Calculated properties

Calculations on La6SbAs2P3 (C2/m, #12) with r²SCAN+rVV10 yield a reflectance at a wavelength of 450 nm of 34 %, a reflectance at a wavelength of 550 nm of 31 %, a reflectance at a wavelength of 633 nm of 33 % and a reflectance at a wavelength of 650 nm of 34 %. With DFT (r2SCAN), we obtain for LaRhAu (Pmma, #51) a reflectance at a wavelength of 450 nm of 50 %, a reflectance at a wavelength of 550 nm of 57 %, a reflectance at a wavelength of 633 nm of 52 % and a reflectance at a wavelength of 650 nm of 52 %. Calculations on RuGe2 (C2/m, #12) with DFT (r2SCAN) yield a reflectance at a wavelength of 450 nm of 50 %, a reflectance at a wavelength of 550 nm of 49 %, a reflectance at a wavelength of 633 nm of 50 % and a reflectance at a wavelength of 650 nm of 50 %. With DFT (r2SCAN), we obtain for Ag2Zn5 (R-3m, #166) a reflectance at a wavelength of 450 nm of 75 %, a reflectance at a wavelength of 550 nm of 71 %, a reflectance at a wavelength of 633 nm of 74 % and a reflectance at a wavelength of 650 nm of 75 %. With r²SCAN+rVV10, we obtain for BaRhIrSb2 (I-4m2, #119) a reflectance at a wavelength of 450 nm of 37 %, a reflectance at a wavelength of 550 nm of 40 %, a reflectance at a wavelength of 633 nm of 48 % and a reflectance at a wavelength of 650 nm of 50 %. Calculations on Hf8C2O (C2/m, #12) with DFT (r2SCAN) yield a reflectance at a wavelength of 450 nm of 45 %, a reflectance at a wavelength of 550 nm of 45 %, a reflectance at a wavelength of 633 nm of 46 % and a reflectance at a wavelength of 650 nm of 46 %. With DFT (r2SCAN), we obtain for Ca3Cu2Al7 (R-3m) a reflectance at a wavelength of 450 nm of 60 %, a reflectance at a wavelength of 550 nm of 60 %, a reflectance at a wavelength of 633 nm of 61 % and a reflectance at a wavelength of 650 nm of 62 %. With DFT (r2SCAN), we obtain for CaLaAuIn (F-43m) a reflectance at a wavelength of 450 nm of 58 %, a reflectance at a wavelength of 550 nm of 62 %, a reflectance at a wavelength of 633 nm of 60 % and a reflectance at a wavelength of 650 nm of 59 %. Calculations on MgAg2Zn (P4/mmm, #123) with DFT (r2SCAN) yield a reflectance at a wavelength of 450 nm of 68 %, a reflectance at a wavelength of 550 nm of 76 %, a reflectance at a wavelength of 633 nm of 72 % and a reflectance at a wavelength of 650 nm of 72 %. With DFT (r2SCAN), we obtain for La2NiIr2 (Immm, #71) a reflectance at a wavelength of 450 nm of 54 %, a reflectance at a wavelength of 550 nm of 55 %, a reflectance at a wavelength of 633 nm of 57 % and a reflectance at a wavelength of 650 nm of 58 %. Calculations on Hf3Zr2Pt2 (C2/m, #12) with DFT (r2SCAN) yield a reflectance at a wavelength of 450 nm of 52 %, a reflectance at a wavelength of 550 nm of 54 %, a reflectance at a wavelength of 633 nm of 56 % and a reflectance at a wavelength of 650 nm of 56 %. With DFT (r2SCAN), we obtain for La2Al3Sn (Pmm2) a reflectance at a wavelength of 450 nm of 47 %, a reflectance at a wavelength of 550 nm of 45 %, a reflectance at a wavelength of 633 nm of 49 % and a reflectance at a wavelength of 650 nm of 51 %.